Simulation summary

HSE06 on r2SCAN geometries run on low-density amorphous InGaZnO4 (5.24 g/cm³), In atom (neighbours O at 2.07, 2.08, 2.16 and 2.18 Å; nearest metal In at 3.15 Å; 1.9 Å from the defect) at an O vacancy (charge +1; the missing O was bonded to 2 In and 1 Ga; nearest metals In at 1.9 Å, In at 2.0 Å, Ga at 2.1 Å, Ga at 2.9 Å and In at 3.5 Å) (remark: not checked against measurements; a learned potential made the glass; this method's Ga and In couplings were 30 to 70% too small in two measured radicals; the isotropic part lacks core polarization; this form is never the stable one in HSE06) finished: isotropic ¹¹⁵In hyperfine coupling = 1107 MHz, principal ¹¹⁵In hyperfine value (smallest in size) = 1044 MHz, principal ¹¹⁵In hyperfine value (middle in size) = 1050 MHz, principal ¹¹⁵In hyperfine value (largest in size) = 1226 MHz
HSE06 on r2SCAN geometries run on a-InZnO (In:Zn = 2:1), In atom (neighbours O at 2.07, 2.13, 2.20 and 2.41 Å; nearest metal In at 3.06 Å; 1.82 Å from the defect) with the most spin in its sphere at an O vacancy (charge +1; the missing O was bonded to 3 In and 1 Zn; nearest metals In at 1.8 Å, In at 2.2 Å, Zn at 2.2 Å, In at 2.8 Å and In at 3.6 Å) (remark: not checked against measurements; a learned potential made the glass; it may ionize in a larger cell; this method's Ga and In couplings were 30 to 70% too small in two measured radicals; the isotropic part lacks core polarization; this form is never the stable one in HSE06) finished: isotropic ¹¹⁵In hyperfine coupling = 3970 MHz, principal ¹¹⁵In hyperfine value (smallest in size) = 3901 MHz, principal ¹¹⁵In hyperfine value (middle in size) = 3904 MHz, principal ¹¹⁵In hyperfine value (largest in size) = 4106 MHz
HSE06 on r2SCAN geometries run on amorphous multicomponent oxide with In, Ga and Zn cations in a mole ratio of 1:1:2, In atom (neighbours O at 2.07, 2.11 and 2.17 Å; nearest metal Zn at 2.95 Å; 1.64 Å from the defect) with the most spin in its sphere at an O vacancy (charge +1; the missing O was bonded to 1 In, 1 Ga and 2 Zn; nearest metals In at 1.6 Å, Zn at 2.3 Å, Zn at 2.5 Å, Ga at 2.7 Å and Zn at 3.5 Å) (remark: not checked against measurements; a learned potential made the glass; this method's Ga and In couplings were 30 to 70% too small in two measured radicals; the isotropic part lacks core polarization; this form is never the stable one in HSE06) finished: isotropic ¹¹⁵In hyperfine coupling = 5428 MHz, principal ¹¹⁵In hyperfine value (smallest in size) = 5307 MHz, principal ¹¹⁵In hyperfine value (middle in size) = 5312 MHz, principal ¹¹⁵In hyperfine value (largest in size) = 5665 MHz
HSE06 on r2SCAN geometries run on a-InZnO (In:Zn = 1:2), In atom (neighbours O at 2.04, 2.12, 2.16, 2.19 and 2.20 Å; nearest metal Zn at 3.03 Å; 3.57 Å from the defect) at an O vacancy holding two H (charge +1; as two H on metals; the missing O was bonded to 2 In and 2 Zn; nearest metals Zn at 1.9 Å, In at 2.1 Å, In at 2.3 Å, Zn at 3.0 Å and Zn at 3.4 Å) (remark: a learned potential made the glass; this method's Ga and In couplings were 30 to 70% too small in two measured radicals; the isotropic part lacks core polarization; this form is never the stable one in HSE06) finished: isotropic ¹¹⁵In hyperfine coupling = -36.9 MHz, principal ¹¹⁵In hyperfine value (smallest in size) = -36.3 MHz, principal ¹¹⁵In hyperfine value (middle in size) = -37.0 MHz, principal ¹¹⁵In hyperfine value (largest in size) = -37.3 MHz
LAK on r2SCAN geometries run on a-InGaO (In:Ga = 1:5), In atom (neighbours O at 2.13, 2.14, 2.16, 2.17, 2.22 and 2.43 Å; nearest metal Ga at 3.06 Å; 3.64 Å from the defect) at an O vacancy (charge +1; the missing O was bonded to 3 Ga; nearest metals Ga at 1.5 Å, Ga at 2.4 Å, Ga at 2.7 Å, Ga at 2.8 Å and Ga at 3.1 Å) (remark: not checked against measurements; a learned potential made the glass; it may ionize in a larger cell; the isotropic part lacks core polarization; this form is never the stable one in HSE06) finished: isotropic ¹¹⁵In hyperfine coupling = 97.0 MHz, principal ¹¹⁵In hyperfine value (smallest in size) = 95.0 MHz, principal ¹¹⁵In hyperfine value (middle in size) = 96.0 MHz, principal ¹¹⁵In hyperfine value (largest in size) = 101 MHz
HSE06 on r2SCAN geometries run on amorphous In-Ga-Zn oxide (In:Ga:Zn = 4:2:3), In atom (neighbours O at 2.10, 2.27, 2.35 and 2.48 Å; nearest metal Zn at 3.13 Å; 1.5 Å from the defect) with the most spin in its sphere at an O vacancy (charge +1; the missing O was bonded to 1 In, 1 Ga and 1 Zn; nearest metals In at 1.5 Å, Zn at 2.1 Å, Zn at 2.8 Å, Ga at 3.2 Å and Ga at 3.4 Å) (remark: not checked against measurements; a learned potential made the glass; this method's Ga and In couplings were 30 to 70% too small in two measured radicals; the isotropic part lacks core polarization; this form is never the stable one in HSE06) finished: isotropic ¹¹⁵In hyperfine coupling = 6028 MHz, principal ¹¹⁵In hyperfine value (smallest in size) = 5954 MHz, principal ¹¹⁵In hyperfine value (middle in size) = 5957 MHz, principal ¹¹⁵In hyperfine value (largest in size) = 6174 MHz
r²SCAN run on amorphous In-Ga-Zn oxide (In:Ga:Zn = 2:1:1), In atom (neighbours O at 2.06, 2.15, 2.18, 2.20 and 2.28 Å; nearest metal In at 3.32 Å; 4.73 Å from the defect) at an O vacancy (charge +1; the missing O was bonded to 2 In and 2 Zn; nearest metals Zn at 1.8 Å, Zn at 1.9 Å, In at 2.0 Å, In at 2.4 Å and Ga at 3.7 Å) (remark: not checked against measurements; a learned potential made the glass; it may ionize in a larger cell; this method's Ga and In couplings were 30 to 70% too small in two measured radicals; the isotropic part lacks core polarization; this form is never the stable one in HSE06) finished: isotropic ¹¹⁵In hyperfine coupling = 191 MHz, principal ¹¹⁵In hyperfine value (smallest in size) = 189 MHz, principal ¹¹⁵In hyperfine value (middle in size) = 189 MHz, principal ¹¹⁵In hyperfine value (largest in size) = 195 MHz
LAK on r2SCAN geometries run on a-InGaO (In:Ga = 1:1), In atom (neighbours O at 1.99, 2.05, 2.07 and 2.13 Å; nearest metal In at 3.17 Å; 3.59 Å from the defect) at an O vacancy holding one H (charge 0; as H on metal; the missing O was bonded to 3 In; nearest metals In at 1.9 Å, In at 2.1 Å, Ga at 3.2 Å, In at 3.3 Å and In at 3.5 Å) (remark: not checked against measurements; a learned potential made the glass; it may ionize in a larger cell; the isotropic part lacks core polarization; this form is never the stable one in HSE06) finished: isotropic ¹¹⁵In hyperfine coupling = 61.6 MHz, principal ¹¹⁵In hyperfine value (smallest in size) = 59.3 MHz, principal ¹¹⁵In hyperfine value (middle in size) = 59.8 MHz, principal ¹¹⁵In hyperfine value (largest in size) = 65.6 MHz
r²SCAN run on amorphous In-Ga oxide (In:Ga = 1:2), In atom (neighbours O at 2.03, 2.06, 2.08 and 2.14 Å; nearest metal Ga at 3.00 Å; 2.37 Å from the defect) at an O vacancy (charge +1; the missing O was bonded to 1 In and 2 Ga; nearest metals Ga at 1.5 Å, Ga at 1.9 Å, In at 2.4 Å, Ga at 3.5 Å and Ga at 3.5 Å) (remark: not checked against measurements; a learned potential made the glass; this method's Ga and In couplings were 30 to 70% too small in two measured radicals; the isotropic part lacks core polarization; this form is never the stable one in HSE06) finished: isotropic ¹¹⁵In hyperfine coupling = 120 MHz, principal ¹¹⁵In hyperfine value (smallest in size) = 110 MHz, principal ¹¹⁵In hyperfine value (middle in size) = 111 MHz, principal ¹¹⁵In hyperfine value (largest in size) = 138 MHz
HSE06 on r2SCAN geometries run on amorphous multicomponent oxide with In, Ga and Zn cations in a mole ratio of 4:1:1, In atom (neighbours O at 2.05, 2.10, 2.12, 2.14 and 2.18 Å; nearest metal Zn at 2.99 Å; 2.8 Å from the defect) at interstitial H (charge 0; as H on metal; nearest metals Zn at 2.0 Å, In at 2.2 Å, Zn at 2.6 Å, In at 2.8 Å and In at 3.1 Å) (remark: a learned potential made the glass; the structure isn't a minimum in HSE06; this method's Ga and In couplings were 30 to 70% too small in two measured radicals; the isotropic part lacks core polarization; this form is never the stable one in HSE06) finished: isotropic ¹¹⁵In hyperfine coupling = -56.0 MHz, principal ¹¹⁵In hyperfine value (smallest in size) = -54.0 MHz, principal ¹¹⁵In hyperfine value (middle in size) = -56.5 MHz, principal ¹¹⁵In hyperfine value (largest in size) = -57.5 MHz
LAK on r2SCAN geometries run on amorphous multicomponent oxide with In, Ga and Zn cations in a mole ratio of 1:1:4, In atom (neighbours O at 2.07, 2.10, 2.10, 2.24 and 2.33 Å; nearest metal Zn at 3.06 Å; 4.61 Å from the defect) at an O vacancy (charge +1; the missing O was bonded to 2 Ga and 1 Zn; nearest metals Ga at 1.6 Å, Zn at 1.8 Å, Ga at 2.0 Å, Ga at 3.3 Å and Ga at 3.4 Å) (remark: not checked against measurements; a learned potential made the glass; it may ionize in a larger cell; the isotropic part lacks core polarization; this form is never the stable one in HSE06) finished: isotropic ¹¹⁵In hyperfine coupling = 297 MHz, principal ¹¹⁵In hyperfine value (smallest in size) = 292 MHz, principal ¹¹⁵In hyperfine value (middle in size) = 293 MHz, principal ¹¹⁵In hyperfine value (largest in size) = 308 MHz
LAK on r2SCAN geometries run on amorphous In-Ga oxide (In:Ga = 2:1), In atom (neighbours O at 2.04, 2.11, 2.16, 2.16 and 2.18 Å; nearest metal Ga at 3.09 Å; 2.27 Å from the defect) at an O vacancy (charge +1; the missing O was bonded to 2 In and 2 Ga; nearest metals In at 1.8 Å, Ga at 2.0 Å, In at 2.3 Å, Ga at 2.8 Å and Ga at 3.4 Å) (remark: not checked against measurements; a learned potential made the glass; it may ionize in a larger cell; the isotropic part lacks core polarization; this form is never the stable one in HSE06) finished: isotropic ¹¹⁵In hyperfine coupling = 314 MHz, principal ¹¹⁵In hyperfine value (smallest in size) = 293 MHz, principal ¹¹⁵In hyperfine value (middle in size) = 294 MHz, principal ¹¹⁵In hyperfine value (largest in size) = 354 MHz
r²SCAN run on amorphous multicomponent oxide with In, Ga and Zn cations in a mole ratio of 2:1:3, In atom (neighbours O at 2.07, 2.10, 2.15 and 2.25 Å; nearest metal Zn at 2.95 Å; 1.9 Å from the defect) with the most spin in its sphere at an O vacancy (charge +1; the missing O was bonded to 2 In, 1 Ga and 1 Zn; nearest metals In at 1.9 Å, Zn at 2.2 Å, Ga at 2.3 Å, In at 2.8 Å and Zn at 3.7 Å) (remark: not checked against measurements; a learned potential made the glass; this method's Ga and In couplings were 30 to 70% too small in two measured radicals; the isotropic part lacks core polarization; this form is never the stable one in HSE06) finished: isotropic ¹¹⁵In hyperfine coupling = 2580 MHz, principal ¹¹⁵In hyperfine value (smallest in size) = 2497 MHz, principal ¹¹⁵In hyperfine value (middle in size) = 2500 MHz, principal ¹¹⁵In hyperfine value (largest in size) = 2744 MHz
r²SCAN run on amorphous multicomponent oxide with In, Ga and Zn cations in a mole ratio of 3:1:1, In atom (neighbours O at 2.07, 2.14, 2.14, 2.21 and 2.27 Å; nearest metal Ga at 2.98 Å; 2.26 Å from the defect) at an O vacancy (charge +1; the missing O was bonded to 3 In and 1 Zn; nearest metals In at 2.1 Å, In at 2.3 Å, Zn at 2.6 Å, In at 2.7 Å and Zn at 2.9 Å) (remark: not checked against measurements; a learned potential made the glass; it may ionize in a larger cell; this method's Ga and In couplings were 30 to 70% too small in two measured radicals; the isotropic part lacks core polarization; this form is never the stable one in HSE06) finished: isotropic ¹¹⁵In hyperfine coupling = 1009 MHz, principal ¹¹⁵In hyperfine value (smallest in size) = 988 MHz, principal ¹¹⁵In hyperfine value (middle in size) = 990 MHz, principal ¹¹⁵In hyperfine value (largest in size) = 1049 MHz
LAK on r2SCAN geometries run on amorphous multicomponent oxide with In, Ga and Zn cations in a mole ratio of 2:3:1, In atom (neighbours O at 2.09, 2.10, 2.12, 2.21 and 2.31 Å; nearest metal Ga at 3.13 Å; 2.37 Å from the defect) at an O vacancy (charge +1; the missing O was bonded to 2 In and 2 Ga; nearest metals In at 2.0 Å, In at 2.4 Å, Ga at 2.4 Å, Ga at 2.7 Å and Zn at 3.1 Å) (remark: not checked against measurements; a learned potential made the glass; it may ionize in a larger cell; the isotropic part lacks core polarization; this form is never the stable one in HSE06) finished: isotropic ¹¹⁵In hyperfine coupling = 345 MHz, principal ¹¹⁵In hyperfine value (smallest in size) = 331 MHz, principal ¹¹⁵In hyperfine value (middle in size) = 333 MHz, principal ¹¹⁵In hyperfine value (largest in size) = 372 MHz
HSE06 on r2SCAN geometries run on amorphous In-Ga-Zn oxide (In:Ga:Zn = 1:3:6), In atom (neighbours O at 2.07, 2.12, 2.15, 2.30 and 2.34 Å; H at 2.05 Å; nearest metal Zn at 3.04 Å; 2.05 Å from the defect) at an O vacancy holding one H (charge 0; as H on metal; the missing O was bonded to 1 In, 1 Ga and 2 Zn; nearest metals Zn at 1.7 Å, Zn at 1.9 Å, Ga at 2.2 Å, In at 2.3 Å and Zn at 2.8 Å) (remark: not checked against measurements; a learned potential made the glass; it may ionize in a larger cell; this method's Ga and In couplings were 30 to 70% too small in two measured radicals; the isotropic part lacks core polarization; this form is never the stable one in HSE06) finished: isotropic ¹¹⁵In hyperfine coupling = 188 MHz, principal ¹¹⁵In hyperfine value (smallest in size) = 177 MHz, principal ¹¹⁵In hyperfine value (middle in size) = 179 MHz, principal ¹¹⁵In hyperfine value (largest in size) = 207 MHz
LAK on r2SCAN geometries run on amorphous multicomponent oxide with In, Ga and Zn cations in a mole ratio of 2:1:2, In atom (neighbours O at 2.09, 2.12, 2.19, 2.24, 2.35 and 2.49 Å; nearest metal Zn at 2.97 Å; 4.72 Å from the defect) at an O vacancy (charge +1; the missing O was bonded to 1 In and 2 Ga; nearest metals Ga at 1.6 Å, Ga at 2.0 Å, In at 2.5 Å, Zn at 3.4 Å and Zn at 3.5 Å) (remark: not checked against measurements; a learned potential made the glass; the structure isn't a minimum in HSE06; it may ionize in a larger cell; the isotropic part lacks core polarization; this form is never the stable one in HSE06) finished: isotropic ¹¹⁵In hyperfine coupling = 36.8 MHz, principal ¹¹⁵In hyperfine value (smallest in size) = 35.9 MHz, principal ¹¹⁵In hyperfine value (middle in size) = 36.1 MHz, principal ¹¹⁵In hyperfine value (largest in size) = 38.5 MHz
HSE06 on r2SCAN geometries run on amorphous In-Ga-Zn oxide (In:Ga:Zn = 2:2:1), In atom (neighbours O at 2.10, 2.14, 2.15, 2.20, 2.20 and 2.62 Å; nearest metal Zn at 3.20 Å; 4.19 Å from the defect) at interstitial H (charge 0; as H on metal; nearest metals In at 2.3 Å, Ga at 2.3 Å, In at 2.4 Å, Ga at 2.4 Å and Ga at 2.9 Å) (remark: a learned potential made the glass; this method's Ga and In couplings were 30 to 70% too small in two measured radicals; the isotropic part lacks core polarization; this form is never the stable one in HSE06) finished: isotropic ¹¹⁵In hyperfine coupling = 59.9 MHz, principal ¹¹⁵In hyperfine value (smallest in size) = 54.0 MHz, principal ¹¹⁵In hyperfine value (middle in size) = 54.6 MHz, principal ¹¹⁵In hyperfine value (largest in size) = 71.1 MHz
HSE06 on r2SCAN geometries run on amorphous multicomponent oxide with In, Ga and Zn cations in a mole ratio of 5:1:3, In atom (neighbours O at 2.10, 2.13, 2.16, 2.17 and 2.37 Å; nearest metal Zn at 3.14 Å; 4.16 Å from the defect) at an O vacancy (charge +1; the missing O was bonded to 3 In and 1 Zn; nearest metals Zn at 1.8 Å, In at 2.1 Å, In at 2.2 Å, In at 2.8 Å and Zn at 3.0 Å) (remark: not checked against measurements; a learned potential made the glass; it may ionize in a larger cell; this method's Ga and In couplings were 30 to 70% too small in two measured radicals; the isotropic part lacks core polarization; this form is never the stable one in HSE06) finished: isotropic ¹¹⁵In hyperfine coupling = 162 MHz, principal ¹¹⁵In hyperfine value (smallest in size) = 161 MHz, principal ¹¹⁵In hyperfine value (middle in size) = 161 MHz, principal ¹¹⁵In hyperfine value (largest in size) = 165 MHz
LAK on r2SCAN geometries run on amorphous In-Zn oxide (In:Zn = 1:5), In atom (neighbours O at 2.09, 2.10, 2.11, 2.17 and 2.21 Å; nearest metal Zn at 2.93 Å; 4.61 Å from the defect) at interstitial H (charge 0; as H on metal; nearest metals Zn at 1.7 Å, Zn at 1.8 Å, Zn at 2.9 Å, Zn at 3.2 Å and Zn at 3.2 Å) (remark: a learned potential made the glass; the isotropic part lacks core polarization; this form is never the stable one in HSE06) finished: isotropic ¹¹⁵In hyperfine coupling = -40.4 MHz, principal ¹¹⁵In hyperfine value (smallest in size) = -36.8 MHz, principal ¹¹⁵In hyperfine value (middle in size) = -41.8 MHz, principal ¹¹⁵In hyperfine value (largest in size) = -42.7 MHz
r²SCAN run on amorphous multicomponent oxide with In, Ga and Zn cations in a mole ratio of 1:2:1, In atom (neighbours O at 2.08, 2.20, 2.23 and 2.31 Å; nearest metal Ga at 2.91 Å; 1.47 Å from the defect) with the most spin in its sphere at an O vacancy holding one H (charge 0; as H on metal; the missing O was bonded to 1 In and 2 Ga; nearest metals In at 1.5 Å, Ga at 1.8 Å, Zn at 2.3 Å, Ga at 2.8 Å and Zn at 3.7 Å) (remark: not checked against measurements; a learned potential made the glass; this method's Ga and In couplings were 30 to 70% too small in two measured radicals; the isotropic part lacks core polarization; this form is never the stable one in HSE06) finished: isotropic ¹¹⁵In hyperfine coupling = 3006 MHz, principal ¹¹⁵In hyperfine value (smallest in size) = 2925 MHz, principal ¹¹⁵In hyperfine value (middle in size) = 2931 MHz, principal ¹¹⁵In hyperfine value (largest in size) = 3162 MHz
HSE06 on r2SCAN geometries run on amorphous multicomponent oxide with In, Ga and Zn cations in a mole ratio of 5:1:6, In atom (neighbours O at 2.14, 2.15, 2.16, 2.18, 2.20 and 2.33 Å; nearest metal Zn at 3.13 Å; 5.2 Å from the defect) at an O vacancy (charge +1; the missing O was bonded to 2 In and 2 Zn; nearest metals In at 2.0 Å, Zn at 2.0 Å, In at 2.5 Å, Zn at 2.7 Å and Zn at 3.1 Å) (remark: not checked against measurements; a learned potential made the glass; it may ionize in a larger cell; this method's Ga and In couplings were 30 to 70% too small in two measured radicals; the isotropic part lacks core polarization; this form is never the stable one in HSE06) finished: isotropic ¹¹⁵In hyperfine coupling = 288 MHz, principal ¹¹⁵In hyperfine value (smallest in size) = 281 MHz, principal ¹¹⁵In hyperfine value (middle in size) = 282 MHz, principal ¹¹⁵In hyperfine value (largest in size) = 301 MHz
HSE06 on r2SCAN geometries run on amorphous multicomponent oxide with In, Ga and Zn cations in a mole ratio of 1:3:2, In atom (neighbours O at 2.04, 2.08, 2.08 and 2.14 Å; H at 2.17 Å; nearest metal Ga at 3.10 Å; 2.17 Å from the defect) at interstitial H (charge 0; as H on metal; nearest metals Zn at 1.6 Å, In at 2.2 Å, Ga at 2.5 Å, Ga at 3.1 Å and Ga at 3.2 Å) (remark: a learned potential made the glass; the structure isn't a minimum in HSE06; this method's Ga and In couplings were 30 to 70% too small in two measured radicals; the isotropic part lacks core polarization; this form is never the stable one in HSE06) finished: isotropic ¹¹⁵In hyperfine coupling = -90.9 MHz, principal ¹¹⁵In hyperfine value (smallest in size) = -89.1 MHz, principal ¹¹⁵In hyperfine value (middle in size) = -91.3 MHz, principal ¹¹⁵In hyperfine value (largest in size) = -92.5 MHz
HSE06 on r2SCAN geometries run on amorphous In-Ga-Zn oxide (In:Ga:Zn = 10:1:1), In atom (neighbours O at 2.02, 2.06, 2.07 and 2.08 Å; nearest metal In at 3.14 Å; 3.05 Å from the defect) at an O vacancy holding one H (charge 0; as H on metal; the missing O was bonded to 3 In; nearest metals In at 2.1 Å, In at 2.1 Å, In at 3.1 Å, In at 3.7 Å and Ga at 3.7 Å) (remark: not checked against measurements; a learned potential made the glass; it may ionize in a larger cell; this method's Ga and In couplings were 30 to 70% too small in two measured radicals; the isotropic part lacks core polarization; this form is never the stable one in HSE06) finished: isotropic ¹¹⁵In hyperfine coupling = 397 MHz, principal ¹¹⁵In hyperfine value (smallest in size) = 389 MHz, principal ¹¹⁵In hyperfine value (middle in size) = 389 MHz, principal ¹¹⁵In hyperfine value (largest in size) = 414 MHz
LAK on r2SCAN geometries run on amorphous multicomponent oxide with In, Ga and Zn cations in a mole ratio of 3:2:1, In atom (neighbours O at 2.05, 2.13, 2.13, 2.19 and 2.22 Å; nearest metal In at 3.06 Å; 4.76 Å from the defect) at an O vacancy (charge +1; the missing O was bonded to 1 In and 2 Ga; nearest metals In at 2.1 Å, Ga at 2.2 Å, Ga at 2.4 Å, Ga at 3.2 Å and In at 3.8 Å) (remark: not checked against measurements; a learned potential made the glass; the isotropic part lacks core polarization; this form is never the stable one in HSE06) finished: isotropic ¹¹⁵In hyperfine coupling = 43.1 MHz, principal ¹¹⁵In hyperfine value (smallest in size) = 41.4 MHz, principal ¹¹⁵In hyperfine value (middle in size) = 41.6 MHz, principal ¹¹⁵In hyperfine value (largest in size) = 46.4 MHz
r²SCAN run on a-InZnO (In:Zn = 1:1), In atom (neighbours O at 2.14, 2.17, 2.19, 2.19, 2.20 and 2.32 Å; nearest metal Zn at 3.10 Å; 4.38 Å from the defect) at interstitial H (charge 0; as H on metal; nearest metals Zn at 1.7 Å, Zn at 1.9 Å, Zn at 2.5 Å, Zn at 3.1 Å and Zn at 3.1 Å) (remark: a learned potential made the glass; the structure isn't a minimum in HSE06; this method's Ga and In couplings were 30 to 70% too small in two measured radicals; the isotropic part lacks core polarization; this form is never the stable one in HSE06) finished: isotropic ¹¹⁵In hyperfine coupling = -23.4 MHz, principal ¹¹⁵In hyperfine value (smallest in size) = -21.4 MHz, principal ¹¹⁵In hyperfine value (middle in size) = -24.1 MHz, principal ¹¹⁵In hyperfine value (largest in size) = -24.7 MHz
HSE06 on r2SCAN geometries run on amorphous multicomponent oxide with In, Ga and Zn cations in a mole ratio of 3:1:2, In atom (neighbours O at 2.06, 2.10, 2.13 and 2.19 Å; nearest metal Ga at 2.78 Å; 1.98 Å from the defect) at an O vacancy (charge +1; the missing O was bonded to 1 In, 1 Ga and 2 Zn; nearest metals Ga at 1.8 Å, In at 2.0 Å, Zn at 2.6 Å, Zn at 2.8 Å and Zn at 2.9 Å) (remark: not checked against measurements; a learned potential made the glass; the structure isn't a minimum in HSE06; this method's Ga and In couplings were 30 to 70% too small in two measured radicals; the isotropic part lacks core polarization; this form is never the stable one in HSE06) finished: isotropic ¹¹⁵In hyperfine coupling = 906 MHz, principal ¹¹⁵In hyperfine value (smallest in size) = 834 MHz, principal ¹¹⁵In hyperfine value (middle in size) = 847 MHz, principal ¹¹⁵In hyperfine value (largest in size) = 1036 MHz